{"formula": "gas-phase dissociation Sc(MeCp) → Sc + MeCp", "xc": "PBE0-D3(BJ)//ωB97X-D3(BJ)", "remark": "not checked against measurements", "D_0 [eV]": 3.67}
{"formula": "fcc iridium (111) junction with a 4-atomic-plane hcp titanium (0001) liner", "case": "stack listed bottom to top, 16:13:16 surface unit cells, maximum strain 1.8%, twist between close-packed rows of successive crystals 14° then 14°, leads twinned", "xc": "r2SCAN + Landauer transport", "remark": "this method missed its lab check on sharp joins of pure metals; an idealized interface", "RA product [fΩ m²]": 2.48, "1 − T̄ (T̄ = mean electron transmission probability) [%]": 82.5, "area-normalised Landauer conductance, G/A [×10¹⁵ S/m²]": 0.3322}
{"formula": "AlBrCl(a) → AlCl(a) + Br(a) on Al₃Sc(111)-Al/Sc", "xc": "harmonic transition-state theory on optB88-vdW//rev-vdW-DF2", "remark": "the same calculation in rev-vdW-DF2 missed its lab check on barriers", "log10 k_fwd (s⁻¹) at 200 °C": 11.3, "log10 k_fwd (s⁻¹) at 300 °C": 11.5, "log10 k_fwd (s⁻¹) at 400 °C": 11.7, "lg(k_rev/s⁻¹) at 300 °C, site-normalised, unit coverages": 10.3}
{"formula": "SiH3I adsorbed on Si-terminated CoSi2(111)", "xc": "r2SCAN+rVV10//rev-vdW-DF2", "remark": "the same calculation in rev-vdW-DF2 missed its lab check", "ΔE_ads (negative for stable adsorption) [eV]": -0.39, "energy of formation from SiH₄(g), HI(g) and H₂(g) [eV]": -1.08}
{"formula": "amorphous-phase In₂O₃", "case": "O atom (of a hydroxyl; neighbours In at 2.20 Å (which has 5 O), In at 2.24 Å (6 O), In at 2.35 Å (6 O); H at 0.990 Å; 0.99 Å from the defect) at interstitial H (charge -1; as a hydroxyl; nearest metals In at 2.6 Å, In at 2.7 Å, In at 2.8 Å, In at 2.9 Å and In at 3.0 Å)", "xc": "HSE06 ΔSCF on r2SCAN geometries", "remark": "a learned potential made the glass; metals trap two of the electrons, and in HSE06 such forms are almost never as stable as charge +1; includes a lasting rearrangement of the glass; without the cell's charged background, about 0.2 eV higher per unit of positive charge", "O 1s XPS binding energy shift vs. the mean over O atoms in the defect-free film [eV]": 1.47}
{"formula": "transition state in the aqueous cleavage of the In-O bond of In(OH)2(H2O)-OIn(OH)2(H2O) (a cluster model of In2O3) by acid hydrolysis with H3O⁺", "case": "3 further explicit waters, etchant at 1 mol/L, hydrolysis; at this point: In-O breaks", "xc": "B3LYP-D4/C-PCM", "distance between the central In and the leaving O [Å]": 2.979, "magnitude of the imaginary vibrational frequency [cm^-1]": 113}
{"formula": "gaseous InEtCl", "case": "name: chloro(ethyl)indium", "xc": "ωB97M-V//ωB97X-D3(BJ)", "In 5s character of the added electron's orbital in the geometry-optimised anion [%]": 28, "C 2p character of the added electron's orbital in the geometry-optimised anion [%]": 27, "In 5p character of the added electron's orbital in the geometry-optimised anion [%]": 27, "Cl 3p character of the added electron's orbital in the geometry-optimised anion [%]": 5, "H 1s character of the added electron's orbital in the geometry-optimised anion [%]": 4, "contribution from outside the free atoms' occupied shells to the extra electron's orbital in the optimised anion [%]": 5}
{"formula": "baddeleyite-type HfO₂", "case": "point defect Sn_{Hf}, in the q = -2 charge state", "xc": "DFT-PBEsol", "interatomic distance r(Sn–O) to the 7th closest O atom [Å]": 2.53, "bond-stretching force constant k between Sn and its 7th closest O atom [eV/Å²]": 0.3}
{"formula": "Al adatom on a free-standing 1H-MoS₂ monolayer containing a single top-layer S vacancy", "xc": "r2SCAN+rVV10", "remark": "not checked against measurements; assumes that the spin changes freely", "energy barrier for penetration through the sheet from above, measured from the landing site [eV]": 4.17, "penetration barrier from below, relative to the landing site [eV]": 3.59}
{"formula": "cubic W", "sg": "Im3̄m, #229", "case": "B at a vacancy trap site", "xc": "r2SCAN+rVV10 on rescaled r2SCAN geometries", "remark": "not checked against measurements", "log10 of the vacancy concentration per host atom required to trap 50% of the B at 100 °C": -42.8, "log10 of the vacancy concentration per host atom required to trap 50% of the B at 400 °C": -24.2, "log10 of the vacancy concentration per host atom required to trap 50% of the B at 800 °C": -15.7}
{"formula": "gas-phase reaction TiCl3(NEtMe) → TiCl3(NHMe) + C2H4", "xc": "transition-state theory on ωB97M(2)//PBE0-D3(BJ)", "remark": "not checked against measurements", "log10 k∞ (s⁻¹) at 200 °C": -19.0, "log10 k∞ (s⁻¹) at 300 °C": -13.3, "log10 k∞ (s⁻¹) at 400 °C": -9.2}
{"formula": "wurtzite GaN", "case": "point defect Wᵢ, M_tot = 1 μ_B at q = +3, M_tot = 2 μ_B at q = +2, metastable state at q = +3", "xc": "HISS", "remark": "such values missed their lab check", "Eem for electron capture at q = +3 (vertical, if radiative) [eV]": 1.71, "vertical absorption energy for exciting an electron from the defect at charge +2 to the conduction band [eV]": 3.09, "vertical PL energy, valence band hole captured by the defect at q = +2 [eV]": 0.96, "Franck-Condon photoionization energy for hole release from charge +3 [eV]": 2.34}
{"formula": "hexagonal ScPdGe", "sg": "P6̄2m, #189", "case": "geometry optimized at the r²SCAN level", "xc": "DFT-HSE06", "average carrier speed at the Fermi level [×10⁵ m/s]": 5.16}
{"formula": "the gas-phase dissociation Ni(CO) → Ni + CO", "xc": "PBE0-D3(BJ)//ωB97X-D3(BJ)", "remark": "not checked against measurements; the double hybrid and the other functionals disagree", "D_0 [eV]": 1.39}
{"formula": "cubic Si", "sg": "Fd3̄m, #227", "case": "under [110] uniaxial compressive stress", "xc": "DFT-r2SCAN", "tensile modulus at low strain [GPa]": 175}
{"formula": "otherwise H-covered Ge(110)", "case": "band of the As-H stretch of AsH2 bonded to Ge (2 modes per cell) at the reacting site after the step AsH3(g) → AsH2* + H* (at two bonded surface atoms (bare Ge and bare Ge)), 1.4 nm² cell", "xc": "r2SCAN+rVV10", "remark": "the product may have lower forms", "minimum harmonic wavenumber among the band's modes [cm^-1]": 2158, "ω_harm (highest mode of the band) [cm^-1]": 2193}